Computed values

beta-Ga2O3 (space group C2/m), S on O's site next to a vacancy of O, on the O site with 3 Ga neighbours at a mean 1.91 Å and the O site with 3 Ga neighbours at a mean 1.91 Å, net spin 1 μB at charge +1 and 0 μB at charge 0, in a metastable form at charge 0
functional: HISS
remark: one charge is never the lowest (negative U); this method missed its lab check
(+1/0) donor level above the valence band: 3.68 eV
(+1/0) donor level below the conduction band: 1.71 eV

2H-molybdenum(IV) selenide (space group No. 194), interstitial Ag (Ag_{i})
functional: DD-RSH-CAM
remark: a lower state may be missing; a less sure level; may be too deep; less sure for a partly filled d or f shell; this method missed its lab check
(+1/0) donor level above the valence band: 1.18 eV
(+1/0) donor level below the conduction band: 0.20 eV

β-Si3N4 (space group P63/m), C on Si's site next to C on Si's site, net spin 0 μB at charge -2 and 1 μB at charge -3, in a metastable form at charge -2
functional: HISS
remark: it has rearranged away from the named sites; one charge is never the lowest (negative U); this method missed its lab check
(-2/-3) triple acceptor level above the valence band: 3.79 eV
(-2/-3) triple acceptor level below the conduction band: 2.84 eV

cuprite dicopper oxide, Re at the Cu position (Re_{Cu})
functional: HSE
remark: spin-orbit coupling matters here, and is left out; less sure for a partly filled d or f shell
(+1/0) donor level above the valence band: 1.23 eV
(+1/0) donor level below the conduction band: 0.80 eV
(0/-1) acceptor level above the valence band: 1.86 eV
(0/-1) acceptor level below the conduction band: 0.17 eV